DFT results

With optB88-vdW on rev-vdW-DF2 geometries, we obtain for an ordered monolayer of the carboxylic acid C7H6O2 (R-COOH → RCOO* + ½ H2, R = phenyl) on bare Ru(0001) substrate (Γ = 3.17 molecules nm⁻², 1/cell) (remark: not checked against measurements) a reaction energy per molecule relative to the uncoated surface and gas-phase molecules (negative = favorable) of -1.75 eV.

With ωB97X-D3(BJ), we obtain for gaseous SiMe3I⁺ (doublet, cation of: iodotrimethylsilane) a net atomic charge of silicon in the Hirshfeld scheme of 0.45 e, a Hirshfeld charge on each CH3 ligand of 0.02 e, a net atomic charge of iodine in the Hirshfeld scheme of 0.47 e, a net Hirshfeld spin population at the Si site of 0.02, a Hirshfeld spin population on each methyl ligand of 0 and a net Hirshfeld spin population at the I site of 0.95.

With PBEsol ΔSCF on HSE06 geometries, we obtain for a Si atom (bonded to 3 O at 1.68 to 1.73 Å and 1 Hf at 3.00 Å; 1.4 Å from the defect's centre; 0.6 Å into the amorphous SiO2 from the interface) at an O vacancy (charge 0; 0.2 Å into the monoclinic HfO2 from the interface) in a stack of monoclinic HfO2(001) on amorphous SiO2 (remark: atoms' shifts narrowly missed their lab check; one small model of the interface; the frozen core made Si's shifts 12% too large in test molecules) a ΔBE (Si 2p, same atom, with defect minus without) of -1.25 eV, a Si 2p chemical shift due to initial-state effects, relative to the same atom in the defect-free system of -0.74 eV and a final-state component of the Si 2p CLS vs. the same atom in the defect-free cell of -0.51 eV.

With LDA, we obtain for yttrium-doped wurtzite AlN (16.7% of cation sites) ((0001) film, +3% epitaxial strain, one Al$_{40}$Y$_{8}$N$_{48}$ SQS supercell) (remark: not checked against measurements) a unit-cell parameter a of 3.302 angstrom and a unit-cell parameter c of 4.891 angstrom.

With rev-vdW-DF2, we obtain for SiPh(OMe)3 adsorbed on TiN(111), with a full layer of O in the places of the next N (not dissociated, surface concentration 0.68E14 cm-2) (remark: not checked against measurements; an idealized termination; a bond of the surface opens) an E$_{ads}$ (negative for stable adsorption) of -1.40 eV.

With HISS, we obtain for O_i in a-In-Ga-Zn-O (In:Ga:Zn = 10:1:1) (site whose relaxed geometry at charge 0 is a peroxide anion, cation neighbors In at 2.09 and 2.24 Å for one O, Zn at 2.06 Å and In at 2.14 Å for its partner) (remark: a learned potential made the glass; not checked against measurements, and a related check on crystals missed; one site in one model) a (0/−2) CTL below the CBM of 1.20 eV and a (0/−2) CTL above the VBM of 1.86 eV.

Calculations on a Ga atom (neighbours O at 1.86, 1.87 and 1.88 Å; H at 1.55 Å; nearest metal Ga at 2.81 Å; 1.55 Å from the defect) at an O vacancy holding one H (charge +1; as H on metal; the missing O was bonded to 3 Ga; nearest metals Ga at 2.0 Å, Ga at 2.4 Å, Ga at 2.5 Å, Ga at 3.1 Å and Zn at 3.5 Å) in amorphous Ga-Zn oxide (Ga:Zn = 5:1) with r2SCAN (remark: not checked against measurements; a learned potential made the glass; without the cell's charged background, about 0.2 eV higher per unit of positive charge; with the core hole its sign may differ) yield an initial-state contribution to the Ga 1s binding energy shift from the average over Ga atoms in the defect-free film of 0.01 eV and an initial-state ΔBE(Ga 1s) vs. the same atom without the defect of -0.18 eV.

Calculations on (cyclopentadienyl)tris(dimethylamido)hafnium adsorbed on a full inhibitor layer of trimethoxy(propyl)silane (bound by Si(nPr)(OMe)3 + H* → SiC5H13O2* + CH4O; 2.8 per nm²), less one molecule per cell, on a-SiO$_{2}$ with a surface OH coverage of 4.1 per nm² (cell footprint 1.45 nm²) with optB88-vdW//r2SCAN+rVV10 (remark: not checked against measurements; one patch of a glass that a learned potential made; the adsorbed precursor has a lower state, perhaps behind a barrier; the slab has a lower form) yield a molecular E$_{ads}$, negative for exothermic adsorption of -1.28 eV.

Calculations on F on O's site in a stack of amorphous HfO2 and amorphous SiO2 between TiN(001) electrodes with 1.7 more O per nm² (2.1 Å off the electrode's outermost plane at interface 1 (with a-HfO$_{2}$), site: 2 Hf + 1 Ti, 8.6×10¹³ per cm²) with PBEsol (remark: one site in one model; only its sign was checked against measurements) yield a ΔΦ$_{B}$,n (> 0 when the effective work function increases) of -0.15 eV.

With LDA, we obtain for polar orthorhombic (Pca21) Hf0.5Zr0.5O2 with Sc on 6.25% of the cation sites and compensating vacancies on 1.56% of the O sites ((001) film at -2% biaxial strain, one quasi-random Hf15Zr15Sc2O63 cell) (remark: not checked against measurements) a ⟨ε^S⟩, static relative permittivity of 21.6, a through-thickness static dielectric constant at fixed strain of 23.8, a direction-averaged optical permittivity of 5.29, a static dielectric constant for E ∥ a (long axis), clamped cell of 18.7, a constant-strain static dielectric constant, b-axis component of 22.4 and an ε$_{33}$^S (static, polar axis c) of 23.8.

With DD-PBE0 on HSE06 geometries, we obtain for substitutional N in diamond (C) (charge 0, spin 1/2, about C3v symmetry, nucleus: C with 4 C at 1.53 to 1.55 Å, 2.35 Å from the atom with the most spin, mean of 3 alike) an isotropic ¹³C hyperfine coupling constant of 35.4 MHz, a ¹³C anisotropic hyperfine parameter b (A∥ = a + 2b) of 2.99 MHz and a Voronoi spin population of the atom of 0.029 electrons.

With r2SCAN, we obtain for H_i in a-In-Zn-O (In:Zn = 1:3) (153-atom model no. 2) (remark: a learned potential made the glass; the activation energy is too high, to judge by measurements) a long-range E$_{m}$ from the lowest-energy site in the +1 charge state of 1.49 eV.

Calculations on polar orthorhombic (Pca21) HfO2 with Si on 6.25% of the cation sites ((001) film at -2% biaxial strain, one quasi-random Hf30Si2O64 cell, single domain, axis 1 the long one and 3 along the polarization as counted from fluorite) with PBEsol (remark: not checked against measurements) yield a piezoelectric tensor element e33 of -0.90 C/m², a piezoelectric tensor element e31 of -2.63 C/m², a piezoelectric tensor element e32 of -2.51 C/m², a piezoelectric tensor element e15 of -0.41 C/m² and a piezoelectric tensor element e24 of 0.93 C/m².

Calculations on a C atom (bonded to H and 2 C; one of 5 alike) of intact adsorbed aniline on aminated monoclinic HfO2(001), with 3.8 bridging NH2 and 3.8 bridging OH per nm² (coverage 0.95 per nm²) with r2SCAN+rVV10 (remark: the surface is metastable, as it has a lower form) yield a C-H bond distance of 1.08 angstrom, an interatomic distance between bonded C atoms of 1.39 angstrom and a z coordinate relative to the highest non-hydrogen atom of the slab without adsorbate of 2.3 angstrom.

With r2SCAN+rVV10, we obtain for the initially bare (10$\bar{1}$0) surface of wurtzite ZnO after O→S exchange of 8.9 per nm² (simulation cell with a 1.34 nm² cross-section parallel to the surface) (remark: a rebuilt layer, which a real surface needn't reach; from a provisional projection) an average S-Zn ICOHP for added S bonded to 4 Zn (at least one of them more than 0.6 Å above the S) of -1.88 eV and a mean S–Zn bond index ICOBI for added S located more than 0.6 Å below the topmost of its 4 bonded Zn of 0.29.

With DD-PBE0 on HSE06 geometries, we obtain for Au at an interstitial site in β-Si$_{3}$N$_{4}$ (charge -2, spin 1/2, about Cs symmetry, nucleus: Si with 4 N at 1.68 to 1.74 Å, 5.54 Å from the atom with the most spin) (remark: this charge is never the stable one) a Voronoi spin population of the atom of 0.004 electrons.